First-principles data

Al2 Ga1 In1 N4 (space group P3m1), uniaxial strain ∥ [0001]: +3% by PET-MAD-S 1.6 (machine-learned potential) → volume 12.1 Å3/atom
Ge3 N8 Si1 Sn2 (space group Cm) by PET-OMAD-S (machine-learned potential) → shear modulus (VRH average) 140.8 GPa, VRH Young's modulus 345.4 GPa, ν (Hill average) 0.226, empirically estimated Vickers hardness 21.26 GPa, polycrystalline P-wave velocity 7.782 km/s, polycrystalline shear wave velocity 4.628 km/s
Li6MgCl8 (space group Fm-3m), -2.25% biaxial strain in the (110) plane, other dimensions held by LDA → average in-plane normal stress (+ tensile, − compressive) -2.277 GPa
MoSi2-type TaNi2, P = 10 GPa by PBEsol (remark: doubtful: differences from other cells or methods may come from unequal k-meshes, smearings or other settings) → frequency of the lowest Γ-point optical mode (negative values denote imaginary frequencies) 189.3 cm⁻¹
Co2 Ge1 Ni2 Si3 (space group Pm) by GFN1-xTB (tight binding) → K_0 125 GPa
orthorhombic-I HfO2 by PBEsol → ε(0) 17.9; vs expt.: HfO2 (phase not stated): static permittivity = 25 (gate dielectric)
SnSi5Ge5C (space group Pm), -1% uniaxial strain along [100] by PBEsol → cell length a 6.591 Å, unit-cell parameter b 3.833 Å, lattice constant c 9.541 Å, mass per unit volume 4.369 g/cm³, average nearest-neighbor distance 2.254 Å, smallest first-neighbour distance of tin 2.217 Å
Cr1 O4 Pb1 (space group Cmmm) by LDA → magnetic moment per atom 0.33 Bohr magnetons per atom
Mo2 Nb1 P4 Ta1 (space group Imm2), -0.8% biaxial strain parallel to (100) by PBE → volume 15.1 Å3/atom
B2 C2 Cd3 Pb3 (space group P-6m2), P = 16 GPa by rVV10 → calculated bandgap energy 0.00 eV
Ga3AlB2N6 (space group Amm2) by SevenNet-0 (machine-learned potential) (remark: doubtful: it includes the strain energy of another functional's geometry) → E_f -0.25 eV atom⁻¹
V1 Zn3 (space group Pm-3m) by PBE → C44 102.2 GPa, ν (Hill average) 0.249, polycrystalline P-wave velocity 5.504 km/s, polycrystalline shear wave velocity 3.181 km/s, Debye temperature from elastic constants 437.3 K
zinc-blende CdS (space group F-43m), at 1 GPa by HSE06 → calculated lowest direct band-gap energy E_dir 2.231 eV; vs expt.: CdS (zincblende, F-43m) at ambient pressure: band gap = 2.4 eV (300 K, direct)
LiCr2InF8 (space group I422) by PBE → mass per unit volume 4.291 g/cm³, average nearest-neighbor distance 2.032 Å, cell length a 5.298 Å, lattice constant c 10.42 Å, average of the 4 shortest interatomic distances from the Cr site 1.982 Å
TaZrN2 (space group P-6) by PBE → electronic density of states near the Fermi level (within about 0.4 eV) 0.408 states/eV per atom
Cd1 Mg1 Te4 Zn2 (space group Pmm2), uniaxial strain ∥ [010]: +3% by PBE → volume 32.7 Å3/atom
Pt1 Si4 Ta1 (space group Amm2) by RPBE → calculated bandgap energy 0.00 eV
Ca2 Se3 Si2 Te3 (space group Cm), cell parameters taken from Ca2Ge2Se3Te3 by PBE → calculated bandgap energy 0.00 eV
B3 P4 Sb1 (space group P-4m2), cell parameters taken from B3AlP4 by GFN1-xTB (tight binding) → electronic density of states near the Fermi level (within about 0.2 eV) 0.280 states/eV per atom
BaCaTi2O6 (space group Pmm2), +4.5% uniaxial strain along [010], other dimensions held by r2SCAN → calculated lowest direct band-gap energy E_dir 2.651 eV
Hf1 O8 Si2 Zr1 (space group I-4), +2% [001] uniaxial strain, lateral dimensions fixed by HSE06 → calculated lowest direct band-gap energy E_dir 6.343 eV
Na1 Sc1 Te2 (space group I4/mcm), P = 1 GPa by PBE0 → calculated lowest direct band-gap energy E_dir 2.371 eV
B1 Ge1 Mn2 (space group Pmn21) by r2SCAN → calculated bandgap energy 0.00 eV
C2 Ta1 W1 (space group R-3m), uniaxial strain ∥ [0001]: +3.6% by PBEsol → calculated bandgap energy 0.00 eV